[r2SCAN+rVV10//rev-vdW-DF2] scission of surface-bound Al(CH3)Cl2 into surface-bound AlCl2 and CH3 on the Al/Ru termination of RuAl(110) (remark: this method puts whole depositions too far uphill; the slab's lower magnetic state isn't used): Δ_rE for separately adsorbed species = 0.01 eV